| formula | symmetry | functional | magnetic moment [μB/atom] |
|---|---|---|---|
| tetragonal Sc₂HfAu₆ | I4/mmm | GGA-PBEsol | 0.00 |
| hexagonal ThSi₂ | P6/mmm | r²SCAN | 0.00 |
| cubic PtInAs | F-43m | r²SCAN+rVV10 | 0.00 |
| orthorhombic ZnAl₂ | Cmcm | optB86b-vdW | 0.00 |
| rhombohedral SrCdSeS | R3m | HSE06+D3 | 0.00 |
| monoclinic Hg₅CdS₆ | C2 | HSE | 0.00 |
| hexagonal Zr₆Bi₂P | P-62m | r²SCAN | 0.00 |
| Ba2PbSbO6 | R-3 | r²SCAN+rVV10 | 0.00 |
| orthorhombic PbSn₇O₁₆ | Cmmm | r²SCAN+rVV10 | 0.00 |
| orthorhombic CsRbInSb₂ | Cmcm | r²SCAN+rVV10 | 0.00 |
| Pd5Si3 | Amm2 | r²SCAN | 0.00 |
| IrGa2 | Fm-3m | r²SCAN+rVV10 | 0.00 |
| triclinic KP₃ | P1 | r²SCAN | 0.00 |
| orthorhombic Ge₂Sb₂S₇ | Fdd2 | r²SCAN | 0.00 |
| rhombohedral Bi₂NiTiO₆ | R3 | r²SCAN+U | 0.00 |
| tetragonal Sr₃BN₃ | P4/mmm | r²SCAN | 0.00 |